| compound | space group | case | theory | remark | result | lab value |
|---|---|---|---|---|---|---|
| TaNb3O8 | Cmmm | -0.5% uniaxial strain along [001] | SevenNet-0 (machine-learned potential) | - | E$_{strained}$ − E$_{unstrained}$ 0.119 meV per atom; uniaxial stress (+ tensile, − compressive) -0.639 GPa | - |
| GeSnO4 | C2 | - | SevenNet-0 (machine-learned potential) | - | formation enthalpy -1.5 eV/atom | - |
| tetragonal RhCuAl$_{4}$ | P4/mmm | - | SevenNet-l3i5 (machine-learned potential) | - | formation enthalpy -0.4 eV/atom | - |
| orthorhombic GaBN$_{2}$ | Aem2 | - | rev-vdW-DF2 | - | average electron effective mass 0.54 m0 | - |
| cubic Ti$_{3}$AlSi | Pm$\bar{3}$m | - | LDA | - | density of electronic states g(E) within roughly 0.2 eV on either side of the Fermi level 0.862 states/eV per atom | - |
| rhombohedral K$_{2}$MoCl$_{3}$Br$_{3}$ | R3m | under uniaxial strain of -0.75% in the [0001] direction | PBE | - | theoretical band-gap energy 0.0 eV | - |
| PtCu2 | Fm-3m | - | PET-OMAD-S (machine-learned potential) | - | elastic tensor component C$_{11}$ 129.4 GPa; elastic tensor component C$_{12}$ 145.0 GPa; elastic tensor component C$_{44}$ -7.37 GPa | - |
| hexagonal Na$_{6}$GeS | P$\bar{6}$m2 | - | PET-OMat-S (machine-learned potential) | - | V/N 26 Å³/atom | - |
| Al$_{2}$BN$_{3}$ | - | nanosheet, in-plane strain: -1%, biaxial | PBE | - | E$_{strained}$ − E$_{unstrained}$ 6.456 meV per atom; mean in-plane stress (σ$_{xx}$ + σ$_{yy}$)/2 (negative in compression) -2.622 N/m | - |
| Zr2SSeTe2 | P3m1 | +1% uniaxial strain along [1-100] | PBE+D3(BJ) | - | V/N 26 Å³/atom | - |
| monoclinic Zr$_{2}$SnPtS$_{8}$ | C2/m | - | GFN1-xTB (tight binding) | - | V/N 20 Å³/atom | - |
| rhombohedral InSbSe$_{3}$ | R3m | - | PET-OMAD-S+D3(BJ) (machine-learned potential) | - | V/N 24 Å³/atom | - |
| BN | Fmm2 | +0.75% biaxial strain in the (010) plane | rev-vdW-DF2 | - | a-axis length 2.531 Å; unit-cell parameter b 6.562 Å; unit-cell parameter c 4.377 Å; mass per unit volume 2.267 g/cm^3; average nearest-neighbour interatomic distance 1.460 Å; shortest N–neighbor distance in the first coordination shell 1.460 Å | unstrained BN (cubic, F-43m): density 3.49 g/cm³ (polycrystal, compact pressed at 2440 C, no residual graphitic BN, water immersion) |
| orthorhombic ordered Nb$_{0.25}$Ta$_{0.75}$Si | Pmmm | at 20 GPa | r2SCAN | - | first-shell Ta bond distance (max.) 2.994 Å; volume change -9.146 % | - |
| hcp copper | - | - | PBEsol | - | density of electronic states g(E) within roughly 0.2 eV on either side of the Fermi level 0.321 states/eV per atom; average band velocity magnitude at E$_{F}$ 10.02 10⁵ m/s | - |
| cubic beryllia | Fm$\bar{3}$m | - | r2SCAN | doubtful: it includes the strain energy of another functional's geometry | total energy with respect to the P42/mnm structure 471.8 meV per atom | - |